Simulation summary

Sn<sub>2</sub>Ge<sub>6</sub>S<sub>3</sub>Se<sub>5</sub> in Pm, two-dimensional crystal, 2 layers by rSCAN (remark: doubtful: the reference from which the result counts may be unsound) -> ionization potential 4.9 eV
PbSnSSe(11-20) surface in R3m, 6.3 Å film by vdW-DF-cx -> ionization potential 4.2 eV
Sn<sub>2</sub>GeSeTe<sub>2</sub>(11-20) surface in P3m1, 8.7 Å film by GGA-PBEsol -> ionization potential 4.6 eV
ZnO(100) surface in P4<sub>2</sub>/mnm, 8.3 Å film by DFT-LDA -> ionization potential 5.9 eV [experiment: ZnO (P63mc): ionisation energy 7.82 eV (photothreshold)]
KSnAs(10-10) surface in P6<sub>3</sub>mc, 3.6 Å film by GGA-PBEsol -> ionization potential 4.3 eV
Sb4SSeTe4 in Cm, two-dimensional structure, layer count 2 by PBE0@PBE (remark: doubtful) -> ionization potential 5.8 eV
Bi<sub>2</sub>Sb<sub>2</sub>Te<sub>5</sub>Se, two-dimensional crystal by GGA-PBE (remark: doubtful) -> ionization potential 5.2 eV
chalcostibite CuSbS<sub>2</sub>(100) surface, 9.2 Å film by PW91 -> ionization potential 4.6 eV [experiment: CuSbS2 (Pnma): ionisation energy 4.98 eV (surface cleaned in vacuo, no thermal treatment, Sb- and S-rich surface, XPS)]